Crystal  Case  Theory  Remark  Result
α-cristobalite SiO2(101) slab with single (Q3) silanols at a coverage of 4.9 nm⁻²  C atom (in C4H13N2O3Si; bonded to 2 H, N and O) of the adsorbed product of the step O-SiH(NMe2)2* + O3 → O-SiH(NMe2)(NMeCH2-OOOH)* (earlier: SiH(NMe2)3 binds at O-H and loses NMe2 as HNMe2), coverage 0.61 per nm²  r2SCAN+rVV10  the product may have lower forms  bond length C-H 1.09 Å; bond length C-N 1.42 Å; bond length C-O 1.46 Å; height above the adsorbate-free surface's top heavy atom 2.6 Å
bare Pt(111)  C atom (in CH3Ga; bonded to 3 H and Ga) of reacted GaMe3 (split into CH3Ga (on Pt) and 2 × CH3 (on Pt)), coverage 0.94 per nm²  r2SCAN+rVV10  other products may be lower  bond length C-H 1.09 Å; bond length C-Ga 1.94 Å; height above the adsorbate-free surface's top heavy atom 3.8 Å
hydroxylated monoclinic ZrO2(-111), with 4.5 bridging OH per nm²  C atom (bonded to 2 H, O and C) of intact adsorbed SiMe3(OEt), coverage 0.75 per nm²  r2SCAN+rVV10  a bond of the surface opens  bond length C-H 1.09 Å; bond length C-O 1.46 Å; bond length C-C 1.51 Å; height above the adsorbate-free surface's top heavy atom 1.9 Å
clean Mo(110) surface  C atom (bonded to 3 H and O; one of 3 alike) of intact adsorbed SiPh(OMe)3, coverage 0.65 per nm²  r2SCAN+rVV10  -  bond length C-H 1.09 Å; bond length C-O 1.45 Å; height above the adsorbate-free surface's top heavy atom 3.2 Å
bare Si(111), with adatoms and rest atoms (2×2)  C atom (bonded to H and 2 C; C-C 1.36 to 1.49 Å) of intact adsorbed aniline, coverage 0.65 per nm²  r2SCAN+rVV10  the real surface's full reconstruction is left out  bond length C-H 1.09 Å; height above the adsorbate-free surface's top heavy atom 1.4 Å
wurtzite ZnO(10-10) hydroxylated to 3.0 terminal and 3.0 bridging OH plus 3.0 adsorbed H2O per nm²  C atom (in C2H5S; bonded to 3 H and C) of reacted EtSH (split into C2H5S (on Zn) and H2O (with OH from the slab, with no bond to the surface)), coverage 0.75 per nm²  r2SCAN+rVV10  other products may be lower  bond length C-H 1.09 Å; bond length C-C 1.52 Å; height above the adsorbate-free surface's top heavy atom 1.6 Å
clean Cu(111) surface  C atom (bonded to H and 2 C; one of 5 alike) of intact adsorbed SiPh(OMe)3, coverage 0.67 per nm²  r2SCAN+rVV10  -  bond length C-H 1.09 Å; bond length C-C 1.40 Å; height above the adsorbate-free surface's top heavy atom 2.7 Å
clean Co(0001) surface  C atom (bonded to H, 2 C and Pt, and to Co of the surface; one of 2 alike) of intact adsorbed Pt(MeCp)Me3, coverage 1.19 per nm²  r2SCAN+rVV10  at best metastable, as a reacted form is lower  bond length C-H 1.08 Å; shortest bond length C-C 1.45 Å; longest bond length C-C 1.47 Å; bond length C-Pt 2.40 Å; bond length C-Co (to the surface) 2.27 Å; height above the adsorbate-free surface's top heavy atom 2.4 Å
hydroxylated monoclinic HfO2(001) surface (7.6 bridging OH/nm²)  C atom (bonded to 2 H, O and C) of intact adsorbed EtOH, coverage 0.95 per nm²  r2SCAN+rVV10  -  bond length C-H 1.09 Å; bond length C-O 1.45 Å; bond length C-C 1.51 Å; height above the adsorbate-free surface's top heavy atom 2.2 Å
hydroxylated (001) face of anatase-phase TiO2 bearing 4.7 terminal OH groups per square nanometer  C atom (bonded to 3 H and C) of intact adsorbed MeCHO, coverage 0.78 per nm²  r2SCAN+rVV10  the real surface's full reconstruction is left out; at best metastable, as a reacted form is lower  bond length C-H 1.09 Å; bond length C-C 1.48 Å; height above the adsorbate-free surface's top heavy atom 2.2 Å
clean GaAs(110)  C atom (bonded to 3 H and N; one of 8 alike) of intact adsorbed Hf(NMe2)4, coverage 0.74 per nm²  r2SCAN+rVV10  -  bond length C-H 1.10 Å; bond length C-N 1.45 Å; height above the adsorbate-free surface's top heavy atom 2.9 Å
Ru(0001), with a quarter layer of O in hcp hollows (2×2)  C atom (in C6H8Ru; bonded to H, 2 C and Ru; one of 4 alike) of reacted (benzene)(1,3-cyclohexadiene)ruthenium (split into C6H8Ru (on O and Ru) and C6H6 (with no bond to the surface)), coverage 0.99 per nm²  r2SCAN+rVV10  other products may be lower  bond length C-H 1.09 Å; shortest bond length C-C 1.42 Å; longest bond length C-C 1.51 Å; bond length C-Ru 2.15 Å; height above the adsorbate-free surface's top heavy atom 2.8 Å
Ir(111)-(2×2) with 0.25 ML of O in fcc sites  C atom (in C2H6ClSi; bonded to 3 H and Si; one of 2 alike) of reacted SiMe2Cl2 (split into C2H6ClSi (on Ir and O) and Cl (on Ir)), coverage 0.98 per nm²  r2SCAN+rVV10  other products may be lower  bond length C-H 1.09 Å; bond length C-Si 1.85 Å; height above the adsorbate-free surface's top heavy atom 2.5 Å